Calculated properties

crystal	symmetry	case	method	remark	result
gas-phase reaction Ga(allyl)3 → Ga(allyl)2 + allyl	-	-	a collision-limit estimate on CCSD(T)//PBE0-D3(BJ)	not checked against measurements; the program warned about an electronic state	log10 of an upper bound on the high-pressure rate constant in s⁻¹ at 400 °C 0.0
ZrSiO4	I4_1/amd	nearest-neighbor H_i–F_O pair, charge 0, C1 symmetry, local vibrational mode: the 4th highest of 4, a bend or wag of H across its bond to Si, in a phonon gap	r2SCAN	-	fractional contribution of the defect's hydrogen atom to the kinetic energy of the mode 0.55; fractional contribution of a nearby oxygen atom to the kinetic energy of the mode (greater of 2 such contributions) 0.12; kinetic energy distribution (KED) fraction for one silicon atom 1.46 Å from the defect's hydrogen 0.10; squared amplitude of the normalized mass-weighted eigenvector on a nearby O atom (smaller value of 2 such atoms) 0.09; normalized kinetic energy distribution (KED) weight in the mode for a neighboring O atom 2.53 Å away from the defect's F 0.04; angle between the c axis and the displacement of the defect H atom 41 °
Au(B) Σ11 (113)/[1-10] symmetric tilt grain boundary, fcc Au host with B at the boundary	-	1 solute atom per 0.71 nm²	PBEsol	only its sign in r2SCAN was checked against measurements	change in Griffith work of interfacial separation per solute atom (Rice-Wang, negative if embrittling), solute at the energetically preferred site on either fracture surface -0.29 eV
W	Im-3m	W-site Ru at an edge dislocation with b ∥ ⟨100⟩, b = ⟨100⟩, line direction ⟨011⟩, slip plane (011), defect spacing of 8.9 Å along the line	r2SCAN on PBEsol geometries	this method missed its lab check	Eb to the dislocation, positive if attractive 1.69 eV
system of one Ne atom and an unsupported 1H-MoSe2 monolayer with one vacant Se site in its upper face	-	at its minimum within the opening	HSE06-D3(BJ) on r2SCAN+rVV10 geometries	new bonds form within the sheet	computed electronic bandgap at the Gamma point (periodic sheet, 80 atoms) 1.15 eV
HF-mediated scission of the Si–O bond of Si(C6H5)(OH)2-OSiH3, a cluster model of a low-κ film or a silane monolayer, in water	-	3 additional explicit water molecules, 1 M etchant, associative mechanism	LC-ωPBE-D3(BJ)/SMD//B3LYP-D4	this method missed its lab check; the change with temperature is unreliable	lg(k/s⁻¹) per bond from Eyring theory at 80 °C and c(etchant) = 1 mol/L 3.2
non-crystalline ZrO2 layer over a non-crystalline Al2O3 underlayer	-	Al atom (bonded to 3 O at 1.86 to 1.89 Å and 1 Zr at 3.15 Å; 1.7 Å from the defect's centre; 1.6 Å into the amorphous Al2O3 from the interface) at an O vacancy (charge 0; 0.1 Å into the amorphous Al2O3 from the interface) in a stack	HSE06 ΔSCF	atoms' shifts narrowly missed their lab check; one small model of the interface; the frozen core made Al's shifts 12% off in test molecules	Al 2p core-level shift (CLS) referenced to the same atom in the defect-free cell -1.23 eV
amorphous multicomponent oxide with In, Ga and Zn cations in a mole ratio of 1:3:6	-	Ga atom (bonded to 5 O; 3.46 Å from the defect) at an O vacancy (charge 0; the missing O was bonded to 4 Zn; nearest metals Zn at 1.6 Å, Zn at 1.8 Å, Zn at 1.9 Å, Zn at 2.6 Å and Ga at 3.5 Å)	HSE06 on r2SCAN geometries	such values missed their lab check; a learned potential made the glass	⁷¹Ga quadrupolar coupling constant C_Q -7.7 MHz